Computed values

According to PBE, AlAgLi2N2 [Pmn21, No. 31] (pressure: 12 GPa) has a lattice constant a of 3.122 Å, a lattice constant b of 7.975 Å, a lattice constant c of 4.694 Å, a density of 5.021 g/cm³, a mean distance to the nearest neighbour of 1.940 Å and a shortest distance from Ag to its first shell of neighbours of 2.263 Å. At the PBEsol level, Zr3Sn2CGe4 [Imm2, No. 44] shows a volume of 25 Å³ per atom.